ordered InTe0.25Se0.5S0.25, atomically thin sheet by revPBE+D3(BJ) (remark: doubtful) → electron affinity 4.06 eV
baddeleyite-type hafnia(010), 5.2 Å thick layer by PBE (remark: doubtful: the cell's symmetry or starting geometry may have kept it from a lower structure) → electron affinity 2.06 eV; vs lab value: HfO2 (phase not stated): electron affinity 2.7 eV
caesium dichloroiodide(11-20) (No. 166), 12.0 Å thick layer by LDA → electron affinity 3.82 eV
PbSnSeTe(11-20) (No. 160), 8.7 Å thick layer by PBEsol → electron affinity 3.90 eV
Li3Cl2I(110) (No. 139), 13.7 Å thick layer by PBE0@PBE → electron affinity 0.94 eV
corundum-type indium(III) sulfide(0001), 8.9 Å thick layer by LDA → electron affinity 5.38 eV
diamond-cubic Ge (Fd-3m), (110) surface, 6.0 Å film, hydrogen-capped by rSCAN → electron affinity 3.35 eV
In2NP(11-20) (No. 156), 9.7 Å thick layer by WC → electron affinity 4.72 eV
MgHgZnTe3(11-20) (No. 156), 11.2 Å thick layer by PBE+D3 → electron affinity 3.89 eV
In2SeS (P-3m1), sheet, 3 layers by HSE06@PBE (remark: doubtful) → electron affinity 4.66 eV
sodium bismuth sulfide(010) (No. 43), 8.7 Å thick layer by PBEsol → electron affinity 3.93 eV
ordered PbSe0.6Te0.4(100) (No. 12), 12.7 Å thick layer by LDA → electron affinity 4.15 eV
β-silicon nitride(0001) (No. 176), 5.9 Å thick layer by PBEsol+D3 → electron affinity 3.96 eV; vs lab value: Si3N4 (amorphous): electron affinity 2.1 eV
copper gallium oxide(100) (No. 33), 13.3 Å thick layer by r2SCAN → electron affinity 4.61 eV
YSc2In2N5(010) (No. 71), 4.7 Å thick layer by PBEsol → electron affinity 3.06 eV
rhombohedral tungsten disulphide, atomically thin sheet, 1-layer by rSCAN → electron affinity 3.91 eV